Computed values

According to scalar-relativistic PBE0, an isolated pair of neutral He and Sc atoms (lowest electronic state found, classical scattering by the repulsive part of the potential, by centre-of-mass energy) (remark: not checked against measurements) has a σ<sub>m</sub> at 100 eV of 1.27 Å², a σ<sub>m</sub> at 300 eV of 0.578 Å², a σ<sub>m</sub> at 1000 eV of 0.211 Å² and a σ<sub>m</sub> at 3000 eV of 0.0647 Å².
According to scalar-relativistic CCSD(T), an isolated system of one neutral yttrium atom and one neutral tungsten atom (lowest electronic state found, classical scattering by the repulsive part of the potential, by centre-of-mass energy) (remark: not checked against measurements; less sure, as one determinant describes the pair poorly) has a σ<sub>m</sub> at 100 eV of 4.89 Å², a σ<sub>m</sub> at 300 eV of 3.23 Å² and a σ<sub>m</sub> at 1000 eV of 1.86 Å².
At the scalar-relativistic LDA level, an isolated system of one neutral copper atom and one neutral yttrium atom (lowest electronic state found, classical scattering by the repulsive part of the potential, by centre-of-mass energy) (remark: not checked against measurements) shows a σ<sub>m</sub> at 100 eV of 3.80 Å², a σ<sub>m</sub> at 300 eV of 2.40 Å², a σ<sub>m</sub> at 1000 eV of 1.37 Å² and a σ<sub>m</sub> at 3000 eV of 0.724 Å².
According to scalar-relativistic LDA, an isolated system of one neutral cadmium atom and one neutral iodine atom (lowest electronic state found, classical scattering by the repulsive part of the potential, by centre-of-mass energy) (remark: not checked against measurements) has a σ<sub>m</sub> at 100 eV of 5.48 Å², a σ<sub>m</sub> at 300 eV of 3.59 Å², a σ<sub>m</sub> at 1000 eV of 2.05 Å² and a σ<sub>m</sub> at 3000 eV of 1.11 Å².
At the scalar-relativistic LDA level, an isolated system of one neutral zinc atom and one neutral rhenium atom (lowest electronic state found, classical scattering by the repulsive part of the potential, by centre-of-mass energy) (remark: not checked against measurements) shows a σ<sub>m</sub> at 100 eV of 4.35 Å², a σ<sub>m</sub> at 300 eV of 2.80 Å², a σ<sub>m</sub> at 1000 eV of 1.61 Å² and a σ<sub>m</sub> at 3000 eV of 0.914 Å².
According to scalar-relativistic ωB97M-V, an isolated pair of neutral Hf and Re atoms (lowest electronic state found, classical scattering by the repulsive part of the potential, by centre-of-mass energy) (remark: not checked against measurements) has a σ<sub>m</sub> at 100 eV of 4.94 Å², a σ<sub>m</sub> at 300 eV of 3.41 Å², a σ<sub>m</sub> at 1000 eV of 2.10 Å² and a σ<sub>m</sub> at 3000 eV of 1.25 Å².
According to scalar-relativistic LDA, an isolated system of one neutral neon atom and one neutral germanium atom (lowest electronic state found, classical scattering by the repulsive part of the potential, by centre-of-mass energy) (remark: not checked against measurements) has a σ<sub>m</sub> at 100 eV of 2.69 Å², a σ<sub>m</sub> at 300 eV of 1.61 Å², a σ<sub>m</sub> at 1000 eV of 0.763 Å² and a σ<sub>m</sub> at 3000 eV of 0.347 Å².
At the scalar-relativistic LDA level, an isolated system of one neutral rhodium atom and one neutral lanthanum atom (lowest electronic state found, classical scattering by the repulsive part of the potential, by centre-of-mass energy) (remark: not checked against measurements) shows a σ<sub>m</sub> at 100 eV of 4.86 Å², a σ<sub>m</sub> at 300 eV of 3.36 Å², a σ<sub>m</sub> at 1000 eV of 1.98 Å² and a σ<sub>m</sub> at 3000 eV of 1.08 Å².
According to scalar-relativistic LDA, an isolated system of one neutral cadmium atom and one neutral osmium atom (lowest electronic state found, classical scattering by the repulsive part of the potential, by centre-of-mass energy) (remark: not checked against measurements) has a σ<sub>m</sub> at 100 eV of 5.36 Å², a σ<sub>m</sub> at 300 eV of 3.50 Å², a σ<sub>m</sub> at 1000 eV of 2.05 Å² and a σ<sub>m</sub> at 3000 eV of 1.16 Å².
At the scalar-relativistic ωB97M-V level, an isolated system of one neutral yttrium atom and one neutral zirconium atom (lowest electronic state found, classical scattering by the repulsive part of the potential, by centre-of-mass energy) (remark: not checked against measurements) shows a σ<sub>m</sub> at 100 eV of 4.91 Å², a σ<sub>m</sub> at 300 eV of 3.11 Å², a σ<sub>m</sub> at 1000 eV of 1.66 Å² and a σ<sub>m</sub> at 3000 eV of 0.859 Å².
At the scalar-relativistic Hartree-Fock level, an isolated pair of neutral Rh and Tl atoms (lowest electronic state found, classical scattering by the repulsive part of the potential, by centre-of-mass energy) (remark: not checked against measurements) shows a σ<sub>m</sub> at 100 eV of 5.76 Å², a σ<sub>m</sub> at 300 eV of 3.70 Å², a σ<sub>m</sub> at 1000 eV of 2.12 Å² and a σ<sub>m</sub> at 3000 eV of 1.20 Å².
According to scalar-relativistic MP2, an isolated system of one neutral hydrogen atom and one neutral lutetium atom (lowest electronic state found, classical scattering by the repulsive part of the potential, by centre-of-mass energy) (remark: not checked against measurements) has a σ<sub>m</sub> at 100 eV of 1.15 Å², a σ<sub>m</sub> at 300 eV of 0.563 Å², a σ<sub>m</sub> at 1000 eV of 0.220 Å² and a σ<sub>m</sub> at 3000 eV of 0.0815 Å².
At the scalar-relativistic ωB97M-V level, an isolated system of one neutral antimony atom and one neutral bismuth atom (lowest electronic state found, classical scattering by the repulsive part of the potential, by centre-of-mass energy) (remark: not checked against measurements) shows a σ<sub>m</sub> at 100 eV of 6.10 Å², a σ<sub>m</sub> at 300 eV of 4.03 Å², a σ<sub>m</sub> at 1000 eV of 2.36 Å² and a σ<sub>m</sub> at 3000 eV of 1.31 Å².
According to scalar-relativistic ωB97M-V, an isolated system of one neutral tin atom and one neutral antimony atom (lowest electronic state found, classical scattering by the repulsive part of the potential, by centre-of-mass energy) (remark: not checked against measurements) has a σ<sub>m</sub> at 100 eV of 5.55 Å², a σ<sub>m</sub> at 300 eV of 3.64 Å², a σ<sub>m</sub> at 1000 eV of 2.08 Å² and a σ<sub>m</sub> at 3000 eV of 1.12 Å².
At the scalar-relativistic ωB97M-V level, an isolated pair of neutral Se and Nb atoms (lowest electronic state found, classical scattering by the repulsive part of the potential, by centre-of-mass energy) (remark: not checked against measurements) shows a σ<sub>m</sub> at 100 eV of 4.63 Å², a σ<sub>m</sub> at 300 eV of 2.87 Å², a σ<sub>m</sub> at 1000 eV of 1.52 Å² and a σ<sub>m</sub> at 3000 eV of 0.809 Å².
At the scalar-relativistic Hartree-Fock level, an isolated system of one neutral potassium atom and one neutral gold atom (lowest electronic state found, classical scattering by the repulsive part of the potential, by centre-of-mass energy) (remark: not checked against measurements) shows a σ<sub>m</sub> at 100 eV of 4.50 Å², a σ<sub>m</sub> at 300 eV of 2.77 Å², a σ<sub>m</sub> at 1000 eV of 1.53 Å² and a σ<sub>m</sub> at 3000 eV of 0.795 Å².